Computed values

At the DFT (r2SCAN) level, the (110) surface of half-Heusler FeSbTa (film 4.2 angstroms in thickness) shows an E_vac − EF of 4.16 eV.

According to DFT (PBEsol), the (110) surface of tetragonal AlMn2Zn in P4/mmm (film 7.7 angstroms in thickness) has an E_vac − EF of 4.44 eV.

According to DFT (PBEsol), the (11-20) surface of layered lithium cobalt oxide in R-3m (film 8.5 angstroms in thickness) has an E_vac − EF of 4.42 eV. In the lab, LiCoO2 (R-3m) shows a work function of 4.36 eV (p-type).

According to DFT (r2SCAN), the (010) surface of orthorhombic CrHfN3Ti in Imm2 (film 4.3 angstroms in thickness) has an E_vac − EF of 2.98 eV.

According to DFT (r2SCAN), the (110) surface of monoclinic Si4TaTi in C2/m (film 10.2 angstroms in thickness) has an E_vac − EF of 3.57 eV.

According to DFT-LDA, the (110) surface of cubic MnZn in Pm-3m (film 6.2 angstroms in thickness) has an E_vac − EF of 4.77 eV.

At the PW91 level, a 2D sheet of β-triniobium octabromide (1-layer slab) shows an E_vac − EF of 4.22 eV.

At the DFT (PBE) level, the (10-10) surface of SrCu4As2 in R-3m (4.9 Å film) shows an E_vac − EF of 3.95 eV.

According to DFT (PBE), the (100) surface of RuCoNiSi6 in Imm2 (7.6 Å film) has an E_vac − EF of 4.84 eV.

At the DFT-LDA level, the (100) surface of tetragonal AuPb4Rh in I422 (film 7.1 angstroms in thickness) shows an E_vac − EF of 3.70 eV.

According to DFT (r2SCAN), a (100) film of AgIn (about 7 Å thick (on the ordered crystal's own axes), with Sn for the outermost In) has an E_vac − EF of 4.27 eV.

According to r²SCAN+rVV10, the (11-20) surface of hexagonal Au2Sr in P6/mmm (film 4.8 angstroms in thickness) has an E_vac − EF of 4.39 eV.

At the DFT-LDA level, the (111) surface of awaruite (FeNi3) (film 4.0 angstroms in thickness) shows an E_vac − EF of 5.14 eV.

According to DFT-LDA, Sb(V) in a sheet of VSe2 (vanadium diselenide) (in-plane εxx = εyy = +1.6%, 1/12 substitution) (remark: not the ground state) has an E_vac − EF of 5.31 eV.

According to DFT-LDA, the (100) surface of ThCr2Si2-type Ir2Si2Y (film 6.0 angstroms in thickness) has an E_vac − EF of 4.70 eV.

According to DFT (r2SCAN), the (100) surface of monoclinic Ge2Si2TiZr in C2 (film 6.6 angstroms in thickness) has an E_vac − EF of 4.14 eV.